compound & space group & case & measured & theory & remark & E_vac − E_CBM [eV] \\
\hline
monoclinic In₃Ga₃Se₄Te₂ & Cm & freestanding sheet, 1 monolayer & - & revPBE+D3(BJ) & doubtful & 3.9 \\
(010)-oriented monoclinic TaVO₅ surface & P2₁/m & 5.6 Å thin film & - & r2SCAN & - & 4.9 \\
(112̄0)-oriented trigonal CdZn₂O₃ surface & P3m1 & 5.1 Å thin film & - & PBE & - & 4.6 \\
monoclinic sodium tetrachlorobismuthate & C2/m & freestanding sheet, number of layers: 2 & - & r2SCAN & - & 4.7 \\
(112̄0)-oriented rhombohedral Zn₅SSe₂Te₂ surface & R3m & 6.1 Å thin film & - & PBEsol & - & 3.7 \\
(101̄0)-oriented rhombohedral InAlSe₃ surface & R32 & 5.9 Å thin film & - & PBE & - & 4.4 \\
trigonal ScAlSe₃ & P3m1 & freestanding sheet, 1 monolayer & - & rev-vdW-DF2 & doubtful & 3.6 \\
(0001)-oriented α-quartz silicon(IV) oxide surface & P3₁21 & 5.5 Å thin film & SiO2 (phase not stated): electron affinity 0.9 eV & PBEsol & - & 4.8 \\
(110)-oriented zinc-blende SiGe surface & F4̄3m & 6.0 Å layer with hydrogen surface passivation & - & PBEsol & - & 3.3 \\
(110)-oriented cubic barium yttrium tantalate surface & Fm3̄m & 9.0 Å thin film & - & r2SCAN & - & 2.8 \\
monoclinic CdHgBr₄ & C2/m & freestanding sheet, number of layers: 2 & - & HSE06@PBE & - & 4.6 \\
(010)-oriented monoclinic In₂GaAlP₄ surface & Cm & 10.0 Å thin film & - & r2SCAN & - & 4.2 \\
rhombohedral Sb₂SeTe₂ & R3̄m & freestanding sheet, number of layers: 2 & - & r2SCAN+rVV10 & - & 4.6 \\
orthorhombic Hf₂ZrTiN₄Br₄ & Fmm2 & freestanding sheet, 1 monolayer & - & SCAN & doubtful & 4.9 \\
Mg₂ZnCl₆ & - & point defect Se_{Cl} (next to 1 Mg and 2 Zn) in a sheet, 1-in-18 replacement & - & LDA & doubtful & 6.9 \\
(001)-oriented orthorhombic titanium(IV) oxide surface & Pnma & 9.0 Å thin film & TiO2 (rutile, P42/mnm): electron affinity 4 eV (single crystal, vacuum-reduced n-type, derived using Au work function 4.9 eV, Au Schottky barrier height) & PBEsol & - & 4.0 \\
(001)-oriented B1 lead monotelluride surface & - & 16.1 Å thin film & PbTe (cubic, Fm-3m): electron affinity 4.6 eV (298 K) & PW91 & - & 3.7 \\
HfSTe & - & freestanding sheet & - & HSE06 & doubtful & 4.5 \\
Bi2Te3 & R-3m & sheet, 2 layers & Bi2Te3 (R-3m): electron affinity 5.2 eV & HSE06@PBE & - & 4.2 \\
MoSTe & P-3m1 & sheet, 2 layers & - & LDA & - & 5.3 \\
(112̄0)-oriented trigonal Ga₂AlAs₃ surface & P3m1 & 8.0 Å thin film & - & HSE06 & - & 3.9 \\
(112̄0)-oriented trigonal Ga₃SbAs₂ surface & P3m1 & 6.3 Å thin film & - & HSEsol & - & 4.5 \\
(112̄0)-oriented rhombohedral ScZnInO₄ surface & R3m & 8.5 Å thin film & - & PBEsol & - & 3.5 \\
monoclinic SnGeSe₄ & P2/m & freestanding sheet, 1 monolayer & - & PBE+D3 & - & 5.5 \\